formula, symmetry, case, theory, length of the most stretched Li–O bond at 10% compressive strain [Å], length of the most stretched Li–O bond at 12% compressive strain [Å], length of the most stretched Li–O bond at 14% compressive strain [Å], length of the most stretched Li–O bond at 16% compressive strain [Å]
LiNbO3, R3c, "LiNbO3-type structure, in compression along [10-10], other stresses relaxed", r²SCAN, 2.052, 2.071, 2.098, 2.138